According to r2SCAN+rVV10, Ti2SnS3Se3 [P3m1] has a mean density of states in a window of roughly ±0.2 eV centred on EF of 0.133 states/eV per atom. According to DFT-PBEsol, NbNi5Pd3 [Imm2] (on the lattice of NbPd3Au5) (remark: doubtful: the average over energy may be far from the value at the Fermi level itself, and can even change the other way) has a mean density of states in a window of roughly ±0.2 eV centred on EF of 1.342 states/eV per atom. According to DFT-r2SCAN, Cd5S2SeTe2 [R-3m] has a mean density of states in a window of roughly ±0.2 eV centred on EF of 0.172 states/eV per atom. According to DFT-r2SCAN, RuRhAl4 [Cmmm] has a mean density of states in a window of roughly ±0.2 eV centred on EF of 0.503 states/eV per atom. At the PBEsol+D3(BJ) level, Si4GeSn3 [P3m1] shows a mean density of states in a window of roughly ±0.2 eV centred on EF of 0.030 states/eV per atom. According to DFT-r2SCAN, LaZn2GeC [Cmcm] (+1.6% biaxial strain in the (001) plane, other dimensions held) has a mean density of states in a window of roughly ±0.2 eV centred on EF of 0.411 states/eV per atom, a strain energy of 5.794 meV atom⁻¹ and a half-trace of the in-plane stress tensor (compression negative) of 3.148 GPa. According to MS-PBEl, Co3Cu5 [P4mm] has a mean density of states in a window of roughly ±0.2 eV centred on EF of 0.488 states/eV per atom, a spin polarization ratio near the Fermi energy of -50.86 % and a maximum site-projected spin moment of 1.805 μ_B. According to DFT-PBEsol, TiMnAs [P-62m] has a mean density of states in a window of roughly ±0.2 eV centred on EF of 0.734 states/eV per atom, a spin polarization ratio near the Fermi energy of 5.94 % and a maximum site-projected spin moment of 0.397 μ_B. At the DFT-PBEsol level, BaSrCrSnO6 [F-43m] (-3% biaxial strain in the (001) plane) shows a mean density of states in a window of roughly ±0.2 eV centred on EF of 0.458 states/eV per atom, a spin polarization ratio near the Fermi energy of 100 %, a maximum site-projected spin moment of 1.866 μ_B, a strain energy of 26.75 meV atom⁻¹ and a half-trace of the in-plane stress tensor (compression negative) of -11.94 GPa. According to DFT-PBEsol, Na2MoF6 [P-31m] (-0.75% biaxial strain in the (10-10) plane) has a mean density of states in a window of roughly ±0.2 eV centred on EF of 0.885 states/eV per atom, a spin polarization ratio near the Fermi energy of 100 % and a maximum site-projected spin moment of 1.687 μ_B. At the DFT (LDA) level, La4AlSbSe2 [P2/m] shows a mean density of states in a window of roughly ±0.2 eV centred on EF of 0.421 states/eV per atom. According to MGGAC, Cr3Si-type Mo3Al (+2.25% biaxial strain in the (111) plane) (remark: doubtful: the average over energy may be far from the value at the Fermi level itself, and can even change the other way) has a mean density of states in a window of roughly ±0.2 eV centred on EF of 0.477 states/eV per atom. At the DFT (LDA) level, YMn2Sn2 [I4/mmm] (remark: not the ground state) shows a mean density of states in a window of roughly ±0.2 eV centred on EF of 1.175 states/eV per atom, a spin polarization ratio near the Fermi energy of -26.65 % and a maximum site-projected spin moment of 3.249 μ_B. According to GAM, Ta3Cu2Al4 [C2/m] has a mean density of states in a window of roughly ±0.2 eV centred on EF of 0.572 states/eV per atom. At the DFT-r2SCAN level, Fe4N3 [I4/mmm] shows a mean density of states in a window of roughly ±0.2 eV centred on EF of 0.697 states/eV per atom, a spin polarization ratio near the Fermi energy of -16.44 % and a maximum site-projected spin moment of 2.734 μ_B. According to DFT (LDA), α-Ta2C [P-3m1] (+1.12% shear strain between [1-100] and [0001]) (remark: doubtful: the k-mesh, or the interpolation on it, may be too coarse) has a mean density of states in a window of roughly ±0.2 eV centred on EF of 0.250 states/eV per atom. At the DFT-r2SCAN level, Ta5Co4Mo [P4/mmm] shows a mean density of states in a window of roughly ±0.2 eV centred on EF of 1.042 states/eV per atom. According to WC, Pt5ZnAl2 [Cmmm] (on the lattice of Ni5ZnAl2) has a mean density of states in a window of roughly ±0.2 eV centred on EF of 0.121 states/eV per atom. At the DFT-r2SCAN level, Ta [Im-3m] (+1% biaxial strain in the (111) plane) shows a mean density of states in a window of roughly ±0.2 eV centred on EF of 1.302 states/eV per atom, an avg. Fermi velocity vF of 6.013 10⁵ m/s, a strain energy of 2.940 meV atom⁻¹ and a half-trace of the in-plane stress tensor (compression negative) of 2.507 GPa. According to MS-PBEl, AsBi3Se2Te4 [Imm2] has a mean density of states in a window of roughly ±0.2 eV centred on EF of 0.572 states/eV per atom. According to DFT (LDA), BaPbAu2As2 [P-3m1] (+1.6% biaxial strain in the (11-20) plane) has a mean density of states in a window of roughly ±0.2 eV centred on EF of 0.193 states/eV per atom. At the DFT-HSE06 level, IrFe8 [I4/mmm] (remark: doubtful: it relaxed to a cell whose proportions differ from the given one's by over 8%) shows a mean density of states in a window of roughly ±0.2 eV centred on EF of 0.467 states/eV per atom, a spin polarization ratio near the Fermi energy of -59.01 % and a maximum site-projected spin moment of 3.189 μ_B. At the MS0 level, Pt2In [P6_3/mmc] shows a mean density of states in a window of roughly ±0.2 eV centred on EF of 0.334 states/eV per atom. At the GAM level, Ge2SnTe4 [C2/m] shows a mean density of states in a window of roughly ±0.2 eV centred on EF of 0.314 states/eV per atom.